Simulation summary

revTPSS predicts that Ta2VCN2 (space group Cm) has a density of states within about 0.2 eV of the Fermi level of 0.549 states/eV per atom. SevenNet-0 (machine-learned potential) gives intermetallic PtPd₂ (space group P3̄m1, No. 164) (biaxial ε∥ = +1%, (0001) plane) a lowest optical phonon at the zone centre (negative if imaginary) of 61.15 cm⁻¹. GGA-PBEsol gives intermetallic CaCu₂Ga₃ (space group P6/mmm, No. 191) an elastic constant C33 of 202.8 GPa, an elastic constant C44 of 58.44 GPa, a Poisson's ratio (Hill average) of 0.235, a longitudinal speed of sound in a polycrystal of 5.005 km/s, a transverse speed of sound in a polycrystal of 2.945 km/s and an elastic Debye temperature of 382.7 K. PET-OMat-S (machine-learned potential) predicts that GeSi2C3 (space group Cm) has a volume of 11.5 Å³ per atom. r²SCAN+rVV10 gives ilmenite-type MnSnO₃ (remark: not the ground state) a calculated band gap of 0.62 eV. HSE12s gives In₅N₄As (space group I4̄m2, No. 119) a calculated band gap of 0.00 eV. r²SCAN+D3(BJ)-ATM+SOC predicts that intermetallic Ru₂Ga₃ (space group I4/mmm, No. 139) (+1.5% uniaxial deformation along [100]) has a volume of 13.7 Å³ per atom. r²SCAN+D3(BJ) gives HgGaAlTe₃Se (space group P1, No. 1) (remark: doubtful) a mean electronic relative permittivity of 8.667 and a long-wavelength refractive index (mean over directions) of 2.944.